DFT results

the gas-phase dissociative electron attachment e⁻ + SbF2Cl → SbFCl + F⁻
functional: r²SCAN-D4//ωB97X-D3(BJ)
remark: not checked against measurements
reaction threshold energy from thermochemistry at 0 K: 1.52 eV

dissociative electron ionisation of an isolated AlCl(NCO) molecule giving neutral Al(NCO), Cl⁺ and 2 outgoing electrons
functional: CCSD(T)//ωB97X-D3(BJ)
remark: not checked against measurements
reaction threshold energy from thermochemistry at 0 K: 15.91 eV

gas-phase dissociative ionization e⁻ + SiCpH3 → SiH3⁺ + Cp + 2 e⁻
functional: B2GP-PLYP-D3(BJ)//ωB97X-D3(BJ)
remark: not checked against measurements
reaction threshold energy from thermochemistry at 0 K: 11.01 eV

gas-phase ion-pair formation e⁻ + GaCl3(NHMe2) → GaCl2(NHMe2)⁺ + Cl⁻ + e⁻
functional: B2GP-PLYP-D3(BJ)//ωB97X-D3(BJ)
remark: not checked against measurements
reaction threshold energy from thermochemistry at 0 K: 7.37 eV

gas-phase dissociative electron attachment e⁻ + MoCl3(OEt) → MoCl2(OEt)⁻ + Cl
functional: PBE0-D3(BJ)//ωB97X-D3(BJ)
remark: not checked against measurements
reaction threshold energy from thermochemistry at 0 K: 1.78 eV

PF3⁻ + Ni(PF3) fragmentation channel in DEA to gaseous Ni(PF3)2
functional: r²SCAN-D4//ωB97X-D3(BJ)
remark: not checked against measurements
reaction threshold energy from thermochemistry at 0 K: 2.11 eV

gas-phase dissociative ionization e⁻ + Ag(dmae) → Ag⁺ + dmae + 2 e⁻, dmae: 2-dimethylaminoethoxo
functional: PBE0-D3(BJ)//ωB97X-D3(BJ)
remark: not checked against measurements
reaction threshold energy from thermochemistry at 0 K: 9.52 eV

Cl-atom loss on electron ionization of gaseous SnFCl2 (products: SnFCl⁺ + Cl + 2 e⁻)
functional: PBE0-D3(BJ)//ωB97X-D3(BJ)
remark: not checked against measurements
reaction threshold energy from thermochemistry at 0 K: 12.12 eV

reaction HfCl4(thf)(g) + e⁻ → HfCl4⁻(g) + THF(g), thf: tetrahydrofuran
functional: B2GP-PLYP-D3(BJ)//ωB97X-D3(BJ)
remark: not checked against measurements
reaction threshold energy from thermochemistry at 0 K: 0.00 eV

the gas-phase dissociative ionization e⁻ + n-C3F7OCF=CF2 → CF3CFCF2OCFCF2 + F⁺ + 2 e⁻, parent molecule: perfluoro(propyl vinyl ether)
functional: PBE0-D3(BJ)//ωB97X-D3(BJ)
reaction threshold energy from thermochemistry at 0 K: 22.22 eV

the gas-phase dissociative ionization e⁻ + Mg(NH2)(OiPr) → Mg(OiPr) + NH2⁺ + 2 e⁻
functional: B2GP-PLYP-D3(BJ)//ωB97X-D3(BJ)
remark: not checked against measurements
reaction threshold energy from thermochemistry at 0 K: 14.56 eV

gas-phase ion-pair formation e⁻ + Ge(vinyl) → Ge⁺ + C2H3⁻ + e⁻
functional: B2GP-PLYP-D3(BJ)//ωB97X-D3(BJ)
remark: not checked against measurements
reaction threshold energy from thermochemistry at 0 K: 10.18 eV

gas-phase ion-pair formation e⁻ + SiH2Et → SiHEt⁺ + H⁻ + e⁻
functional: ωB97M-V//ωB97X-D3(BJ)
remark: not checked against measurements
reaction threshold energy from thermochemistry at 0 K: 10.05 eV

electron-impact dissociative attachment of SiH3O gas forming Si(O)H2 and H⁻, parent molecule: siloxy radical
functional: B2GP-PLYP-D3(BJ)//ωB97X-D3(BJ)
remark: not checked against measurements
reaction threshold energy from thermochemistry at 0 K: 0.63 eV

the gas-phase ion-pair formation e⁻ + NiCl2(PH3) → NiCl(PH3)⁺ + Cl⁻ + e⁻
functional: CCSD(T)//ωB97X-D3(BJ)
remark: not checked against measurements
reaction threshold energy from thermochemistry at 0 K: 7.74 eV

the gas-phase dissociative ionization e⁻ + ReO2(OH) → ReO(OH)⁺ + O + 2 e⁻
functional: CCSD(T)//ωB97X-D3(BJ)
remark: not checked against measurements; some of this molecule's thresholds have a large triples correction
reaction threshold energy from thermochemistry at 0 K: 15.38 eV